DFT results

cubic Al [Fm3̄m, No. 225], under [110] uniaxial compressive stress
functional: DFT (r2SCAN)
remark: past the first instability in r2SCAN
transverse strain along [001] at 25% compressive strain: 9.1 %

InP [F-43m], in tension along [210], other stresses relaxed
functional: DFT (r2SCAN)
lateral strain ε_lat parallel to [001] at 27.5% axial extension: -20.7 %

RuAl [Pm-3m], in tension along [100], other stresses relaxed
functional: DFT (r2SCAN)
strain perpendicular to both the pulling direction and [010] at 15% axial extension: -4.0 %
strain perpendicular to both the pulling direction and [010] at 16.4% axial extension: -4.4 %
strain perpendicular to both the pulling direction and [010] at 17.5% axial extension: -4.7 %
strain perpendicular to both the pulling direction and [010] at 18.1% axial extension: -5.0 %
strain perpendicular to both the pulling direction and [010] at 18.8% axial extension: -5.2 %
strain perpendicular to both the pulling direction and [010] at 20% axial extension: -5.8 %

hexagonal AlN [P6₃mc, No. 186], B4 structure, tensile axis ∥ [21̄1̄3], uniaxial stress state
functional: DFT (r2SCAN)
lateral strain ε_lat parallel to [011̄0] at 26.2% axial extension: -0.9 %

cubic TiN [Fm3̄m, No. 225], [111] tensile test at a constant confining pressure of 8 GPa, other stresses relaxed, stress and strain measured from the hydrostatically compressed state
functional: DFT (r2SCAN)
remark: past the first instability in r2SCAN
strain perpendicular to both the pulling direction and [11̄0] at 20% axial extension: -3.6 %
strain perpendicular to both the pulling direction and [11̄0] at 22.5% axial extension: -3.8 %
strain perpendicular to both the pulling direction and [11̄0] at 25% axial extension: -4.0 %
strain perpendicular to both the pulling direction and [11̄0] at 27.5% axial extension: -4.2 %
strain perpendicular to both the pulling direction and [11̄0] at 30% axial extension: -4.3 %
strain perpendicular to both the pulling direction and [11̄0] at 32.5% axial extension: -4.4 %

GaN [P63mc], wurtzite structure, under a constant hydrostatic pressure of 4 GPa, in tension along [2-1-10], other stresses relaxed, stress and strain counted from the hydrostatic state
functional: DFT (r2SCAN)
lateral strain ε_lat parallel to [0001] at 1% axial extension: -0.2 %
lateral strain ε_lat parallel to [0001] at 2.5% axial extension: -0.5 %
lateral strain ε_lat parallel to [0001] at 5% axial extension: -0.9 %
lateral strain ε_lat parallel to [0001] at 7.5% axial extension: -1.4 %
lateral strain ε_lat parallel to [0001] at 10% axial extension: -1.9 %
lateral strain ε_lat parallel to [0001] at 12.5% axial extension: -2.3 %

SiC [P63mc], 4H polytype, in compression along [2-1-10], other stresses relaxed
functional: DFT (r2SCAN)
transverse strain along [0001] at 12% compressive strain: 0.7 %
transverse strain along [0001] at 14% compressive strain: 0.7 %
transverse strain along [0001] at 16% compressive strain: 0.8 %

cubic W [Im3̄m, No. 229], [100] tensile test at a constant confining pressure of 8 GPa, other stresses relaxed, stress and strain measured from the hydrostatically compressed state
functional: DFT (r2SCAN)
strain perpendicular to both the pulling direction and [010] at 1% axial extension: -0.3 %
strain perpendicular to both the pulling direction and [010] at 2.5% axial extension: -0.7 %
strain perpendicular to both the pulling direction and [010] at 5% axial extension: -1.4 %
strain perpendicular to both the pulling direction and [010] at 7.5% axial extension: -2.1 %
strain perpendicular to both the pulling direction and [010] at 10% axial extension: -2.8 %
strain perpendicular to both the pulling direction and [010] at 12.5% axial extension: -3.7 %